At the HSE level, ScVNO (space group P4/mmm) shows a net magnetic moment of 0.00 μB per atom.
At the r²SCAN level, Bi₂CN₂O₂ (space group P3̄m1) shows a volume of 15.6 Å³ per atom.
According to GGA-PBEsol, Cs₂YScTe₄ (space group P3̄m1) has a hole mass (harmonic mean over directions) of 0.367 m_e, a shear modulus (Hill average) of 17.52 GPa, a Young's modulus (Hill average) of 44.14 GPa, an elastic constant C11 of 48.80 GPa and an elastic constant C12 of 19.41 GPa.
At the GGA-PBEsol level, boron antimonide (space group P4₂/mnm) shows a volume of 18.7 Å³ per atom.
At the DFT-LDA level, MnZn (space group P4/mmm) (magnetic ordering: UUD) shows a net magnetic moment of 0.38 μB per atom.
At the GGA-PBEsol level, Cs₄RuO₄ (space group C2/m) (remark: doubtful: the gap is so narrow that the bands may be inverted) shows a hole mass (harmonic mean over directions) of 3.520 m_e.
At the r²SCAN level, HfZrTi2N4 (space group R3m) (at 9 GPa) shows a volume of 10.4 Å³ per atom.
According to PET-OMat-S (machine-learned potential), Mg₃ZnSTe₃ (space group R3m) has an elastic constant C44 of 12.55 GPa, a Poisson's ratio (Hill average) of 0.326, a longitudinal speed of sound in a polycrystal of 3.955 km/s, a transverse speed of sound in a polycrystal of 2.011 km/s and an elastic Debye temperature of 215.4 K.
At the OFR2 level, PtTa₂Te₆ (space group C2/m) (under an applied pressure of 1 GPa) shows a density of states within about 0.2 eV of the Fermi level of 0.439 states/eV per atom.
According to HSE, NbCrN (space group P4/nmm) (uniaxial strain ε = +1% along [110]) has a density of states within about 0.2 eV of the Fermi level of 0.276 states/eV per atom.
At the v2-sregTM level, Na₂LiNiH₆ (space group Fm3̄m) shows a density of states within about 0.2 eV of the Fermi level of 0.256 states/eV per atom.
According to HSE, SrMnIn3 (space group Pm-3m) (-1% uniaxial strain along [001]) has a net magnetic moment of 0.00 μB per atom.
According to GGA-PBEsol, Ba5SSe4 (space group Immm) has a computed smallest direct gap of 1.921 eV.
According to r²SCAN, L10 AuCu (space group P4/mmm) (-4.5% biaxial strain in the (100) plane) has a computed band gap of 0.00 eV.
According to HSE, Sc₂Ru₃Co (space group R3̄m) (uniaxial strain ε = +1% along [0001]) has a computed band gap of 0.00 eV.
According to N12, SrCuS₂ (space group Cmcm) has a computed band gap of 0.00 eV.
According to HSE, Zn₃STe₂ (space group C222) (under biaxial strain of -1.5% in the (001) plane) has a computed smallest direct gap of 1.235 eV, an energy relative to the unstrained cell of 3.674 meV/atom and a mean in-plane stress, positive in tension of -1.528 GPa.
According to r2SCAN50, Li2ZnTi3O8 (space group P213) (-1.6% biaxial strain in the (001) plane) has a computed smallest direct gap of 8.438 eV.
At the HSE level, RuGaCl₆ (space group R3̄) (under biaxial strain of +1.5% in the (0001) plane) shows a strain normal to the (0001) plane of -1.001 %.
At the GGA-PBEsol level, CsRbNa2SeS (space group Amm2) (remark: doubtful: it relaxed to a cell whose proportions differ from the given one's by over 8%) shows a hole mass (harmonic mean over directions) of 1.171 m_e and an energy relative to the Imm2 order of -1.113 meV/atom.
According to SevenNet-0 (machine-learned potential), Mo₃Pd (space group Pm3̄n) (with the lattice vectors of Nb₃Pd) has a longitudinal speed of sound in a polycrystal of 4.417 km/s, a transverse speed of sound in a polycrystal of 1.575 km/s and an elastic Debye temperature of 204.3 K.
At the PET-OMat-S (machine-learned potential) level, Y2TiIrSi2 (space group P-4m2) shows an elastic constant C44 of 54.50 GPa, a Poisson's ratio (Hill average) of 0.286, a longitudinal speed of sound in a polycrystal of 5.082 km/s, a transverse speed of sound in a polycrystal of 2.783 km/s and an elastic Debye temperature of 343.9 K.
According to r²SCAN, VAg₅Zn₄ (space group P4/mmm) has a volume of 15.7 Å³ per atom.
According to PET-OMat-S (machine-learned potential), Hf₈Ru₃Ni (space group P4/mmm) has a formation energy of -0.43 eV per atom.
At the r²SCAN level, Zr₇W₆O₃₀ (space group P3) (with the lattice vectors of Ti₇W₆O₃₀) (remark: doubtful: the result may have an error that comes from the set-up or the analysis) shows a mean distance from the Zr site to its first shell of neighbours of 2.055 Å.
At the rVV10 level, Mn₆GaGe (space group P4/mmm) (remark: not the ground state; without LO-TO splitting) shows a highest zone-center phonon frequency of 299 cm⁻¹.
At the r²SCAN level, RhSn₄ (space group P3₁21) (+2% equibiaxial strain in (112̄0), other strain components zero) shows a density of states within about 0.4 eV of the Fermi level of 0.301 states/eV per atom, an energy relative to the unstrained cell of 10.37 meV/atom and a mean in-plane stress, positive in tension of 3.406 GPa.
According to HSE06+D3, Lu2S3 (space group R-3m) has an onset of strong absorption (10 per μm) of 3.987 eV, a reflectance at 589 nm of 16.74 %, a refractive index at 589 nm of 2.385, an extinction coefficient at 589 nm of 0.000, a refractive index at 193 nm of 2.409 and an extinction coefficient at 193 nm of 1.649.
At the TASK level, VPt₃ (space group P6₃/mmc) (without spin polarization) shows a density of states within about 0.2 eV of the Fermi level of 1.129 states/eV per atom.
According to r²SCAN, NbMo3Co3 (space group P-6m2) (-1.5% uniaxial strain along [11-20]) has a volume of 13.3 Å³ per atom.
According to PBEsol+D3, γ-selenium dioxide (space group Pmc2₁) has a computed smallest direct gap of 3.664 eV.
When Co2B (I4/mcm) is measured, the saturation moment per atom is 0.507 μB (Al2Cu type, bulk magnetic measurements). At the DFT-LDA level, Co2B (space group I4/mcm) shows a net magnetic moment of 0.64 μB per atom.